Simulation summary

formula	space group	case	functional	electronic density of states near the Fermi level (within about 0.4 eV) [states/eV per atom]
cubic zirconium carbide	-	Zr-site Cd, site fraction 1/16	BEEF-vdW	0.249
orthorhombic intermetallic Ti4NiAl7	Immm, no. 71	neutral Al monovacancy (next to 6 Al, 2 Ni and 4 Ti), supercell of 36 atoms	HSE06	0.426